First-principles data

With r2SCAN, we obtain for Si_{Co}⁰ in Hf2ZrCo4Si4 (hafnium zirconium cobalt silicide) (space group Immm) (simulation box of 33 atoms) a mean radial shift ⟨Δr⟩ of the defect's first neighbours (negative if inward) of 0.028 angstrom and a maximum displacement of a host atom from its unrelaxed position of 0.185 angstrom. With r2SCAN, we obtain for v_{Hg}⁰ (site 4 of 4) in Mg2CdHg4Te7 (magnesium cadmium mercury telluride) (space group R3m) (simulation box of 42 atoms) a mean radial shift ⟨Δr⟩ of the defect's first neighbours (negative if inward) of -0.233 angstrom and a maximum displacement of a host atom from its unrelaxed position of 0.245 angstrom. With r2SCAN, we obtain for v_{Pd}⁰ in LaPd2O4 (lanthanum palladium oxide) (space group I41/a) (simulation box of 28 atoms) a mean radial shift ⟨Δr⟩ of the defect's first neighbours (negative if inward) of 0.238 angstrom and a maximum displacement of a host atom from its unrelaxed position of 0.347 angstrom. Calculations on a neutral La-on-Ca antisite in CaLaN4 (space group C2) (24-atom cell) with r2SCAN yield a mean radial shift ⟨Δr⟩ of the defect's first neighbours (negative if inward) of 0.029 angstrom and a maximum displacement of a host atom from its unrelaxed position of 0.061 angstrom. Calculations on Te_{Sb}⁰ (site 2 of 2) in BiSb2GaTe6 (space group P1) (simulation box of 30 atoms) with r2SCAN+D3(BJ) yield a mean radial shift ⟨Δr⟩ of the defect's first neighbours (negative if inward) of 0.033 angstrom and a maximum displacement of a host atom from its unrelaxed position of 0.317 angstrom. With r2SCAN, we obtain for a neutral Sb-on-Ga antisite (next to 2 P and 2 Sb) in InGaPSb (space group Pmm2) (32-atom cell) a mean radial shift ⟨Δr⟩ of the defect's first neighbours (negative if inward) of 0.201 angstrom and a maximum displacement of a host atom from its unrelaxed position of 0.413 angstrom. Calculations on Va_{V}⁰ in ScZnVO4 (scandium zinc vanadium oxide) (space group Imma) (simulation box of 28 atoms) with r2SCAN yield a mean radial shift ⟨Δr⟩ of the defect's first neighbours (negative if inward) of 0.222 angstrom and a maximum displacement of a host atom from its unrelaxed position of 0.347 angstrom. With r2SCAN, we obtain for v_{Ni}⁰ (next to 3 Ni and 3 Si) in Sr2Ni4GeSi (space group P-3m1) (simulation box of 32 atoms) a mean radial shift ⟨Δr⟩ of the defect's first neighbours (negative if inward) of 0.010 angstrom and a maximum displacement of a host atom from its unrelaxed position of 0.160 angstrom. With r2SCAN, we obtain for Sn_{In}⁰ in Sr3PtIn3Sn2 intermetallic (space group P31m) (simulation box of 27 atoms) a mean radial shift ⟨Δr⟩ of the defect's first neighbours (negative if inward) of 0.008 angstrom and a maximum displacement of a host atom from its unrelaxed position of 0.037 angstrom. With r2SCAN, we obtain for v_{Y}⁰ (14-fold site) in Y3Ru2Ni intermetallic (space group P4/mmm) (simulation box of 24 atoms) a mean radial shift ⟨Δr⟩ of the defect's first neighbours (negative if inward) of -0.013 angstrom and a maximum displacement of a host atom from its unrelaxed position of 0.288 angstrom. With PBEsol, we obtain for Sc_{Fe}⁰ in ScMnFe2C (scandium manganese iron carbide) (space group P4/mmm) (simulation box of 40 atoms) a mean radial shift ⟨Δr⟩ of the defect's first neighbours (negative if inward) of 0.139 angstrom and a maximum displacement of a host atom from its unrelaxed position of 0.139 angstrom. With PBEsol, we obtain for v_{Sb}⁰ (5-fold site) in Ba2Pd4AuSb3 (barium palladium gold antimonide) (space group P-4m2) (simulation box of 30 atoms) a mean radial shift ⟨Δr⟩ of the defect's first neighbours (negative if inward) of 0.151 angstrom and a maximum displacement of a host atom from its unrelaxed position of 0.564 angstrom.